We ran DFT-PBEsol on HfMoGaC in P-3m1 and found that its energy of formation is -0.5 eV per atom.
When CsKAuP in P21/m is calculated with DFT-r2SCAN, the energy of formation is -0.6 eV per atom.
We ran DFT (LDA) on CaBiBS4 in C2/m (remark: doubtful: it includes the strain energy of another functional's geometry) and found that its energy of formation is -0.9 eV per atom.
When TiNiGe in P-6m2 is calculated with r2SCAN+rVV10, the energy of formation is -0.6 eV per atom.
When FeCuB2 in Imm2 is calculated with MACE-MPA-0 (machine-learned potential), the energy of formation is 0.2 eV per atom.
When KBrCl2 in R-3m is calculated with DFT (LDA), the energy of formation is -1.3 eV per atom.
When Y2S2Se in Immm is calculated with optB88-vdW, the energy of formation is -2.3 eV per atom.
When Ga4Al3NAs6 in R3m is calculated with DFT-HSE06, the energy of formation is -0.4 eV per atom.
When Ti3S in R-3c is calculated with DFT-HSE06, the energy of formation is -0.7 eV per atom.
We ran mBEEF on AlGaPBi in Cc (remark: doubtful: it includes the strain energy of another functional's geometry) and found that its energy of formation is -0.2 eV per atom.
When AgSn2 in Fm-3m is calculated with DFT (LDA), the energy of formation is 0.0 eV per atom.
When Mg2ScZn in F-43m is calculated with MS2, the energy of formation is -0.1 eV per atom.